Simulation summary

## a free-standing (100) film of 8 cation layers cut from tetragonal (P42/nmc) Hf0.5Zr0.5O2, indexed on a 3.6 × 3.6 × 5.2 Å cell, Hf and Zr in alternate planes, with 3 HF taken up on each face per 37 Å² cell
r2SCAN on r2SCAN+rVV10 geometries results
remark: not checked against measurements; it may have no barrier to the lower form; only metastable
surface energy σ (mean of both faces, relative to the crystal and free HF at 0 K): -0.92 J/m2
total energy referenced to the bulk monoclinic (P21/c) crystal and isolated HF molecules at T = 0 K: -152.6 meV per cation

## free-standing (101) slab of tetragonal (P42/nmc) HfO₂ with 8 cation layers, Miller indices refer to a 3.6 × 3.6 × 5.2 Å cell, 4 O per 45 Å² cell on each surface replaced by 2 F each
one-shot HSE06 on r2SCAN+rVV10 orbitals and geometries results
remark: not checked against measurements; it may have no barrier to the lower form; only metastable
surface energy σ (mean of both faces, relative to the crystal and free HF and H2O at 0 K): -1.00 J/m2
E_rel w.r.t. bulk monoclinic P21/c, HF(g) and H₂O(g) at 0 K: -19.5 meV per cation
ionisation potential shift relative to the clean slab (measured from the bulk valence band maximum, averaged over the two faces): 2.34 eV